Computed values

Q: What does r2SCAN+rVV10 give for tetragonal HfTiMnAu (space group P4mm)?
A: The computed energy band gap is 0.00 eV.

Q: What does GGA-PBEsol give for tetragonal GaAl₄N₂As₃ (space group I4̄m2)?
A: The incompressibility is 101 GPa.

Task: estimate the r²SCAN result for orthorhombic Cs₃Au₂Br (space group Immm).
Answer: m_e* 0.52 m₀

Task: estimate the r²SCAN result for monoclinic La₂Y₂PSbBi₂ (space group P2/m) (under biaxial strain of +1.2% in the (100) plane).
Answer: wavenumber of the lowest-lying optical phonon at the Brillouin zone centre (negative if imaginary) 54.55 1/cm

Task: estimate the HSE06+D3 result for monoclinic gold monosulfide (AuS) (space group C2/m) (under biaxial strain of -2.25% in the (100) plane).
Answer: lattice constant a 8.636 Å, lattice parameter b 3.421 Å, c lattice constant 6.165 Å, D_calc 8.544 g/cm3, mean nearest-neighbor separation 2.304 Å and min. Au–1NN distance 2.292 Å

Task: estimate the PET-OMAD-S (machine-learned potential) result for trigonal CsLiPdF₆ (space group P312).
Answer: wavenumber of the lowest-lying optical phonon at the Brillouin zone centre (negative if imaginary) 48.76 1/cm

Task: estimate the GGA-PBEsol result for Mg3MoP4 (space group Pmn21) (+1% uniaxial strain along [100], other dimensions held).
Answer: wavenumber of the lowest-lying optical phonon at the Brillouin zone centre (negative if imaginary) 49.30 1/cm

Task: estimate the Stillinger-Weber (force field) result for rhombohedral Hg₇SeTe₆ (space group R3m).
Answer: atomic volume 32.9 Å3/atom